Simulation summary

the Zr-Mn-Co-Pb compound ZrMnCoPb (No. 216) was studied in DFT (LDA) (remark: not the ground state; doubtful: the cells may be in different spin or electronic states, so their differences needn't come from the stated change), where its magnetic moment per atom equals 0.85 μB/atom.

Within DFT-HSE06, RuPtCoNi2Al3 (No. 160) (2/2 superlattice) is found to have a magnetic moment per atom of 0.46 μB/atom.

Within DFT-PBEsol, V2Ni3Pd3 (Pmmm) (1 + 1 superlattice) is found to have a magnetic moment per atom of 0.03 μB/atom.

Within PBEsol+SOC, L12 MnNi3 (Pm-3m) is found to have a magnetic moment per atom of 1.13 μB/atom. Experiment gives it a saturation moment per atom of 1.1 μB (Cu3Au(L1_2) type, ordered, extrapolated to 0 K, highest reported value).